Computed values

Calculations on the (11-20) AlB2-type yttrium diboride surface (8.2 Å film) with optB88-vdW yield a density of states within about 0.2 eV of the Fermi energy of 0.375 states/eV per atom.
Calculations on the (100) SnGeO4 surface (I-4m2, #119) (5.9 Å film) with HSE06@PBE yield an EA of 4.76 eV.